Computed values

- Sr2Pt3InSi4 (P-4m2): DFT (r2SCAN) worst-axis resistivity scaling figure of merit ρ<sub>0</sub> × λ 23.4 ×10⁻¹⁶ Ω m²
- K2Pd3PtSe6 (R-3m): r²SCAN+rVV10 Se 4p electron count per atom (filled states) 4.5, barycentre of the filled part of the Se 4p band referenced to the valence band edge E<sub>v</sub> -2.62 eV